Simulation summary

crystal  case  functional  remark  shortest Br(adsorbate)-Hf(surface) bond length [Å]  largest change in Br–Br bond distance upon adsorption [Å]
Br2 adsorbed at the fluorinated (-111) face of monoclinic HfO2, 18.3 F per square nanometre  coverage 0.76 per nm², intact  r2SCAN+rVV10  the surface is metastable, as it has a lower form  3.42  0.004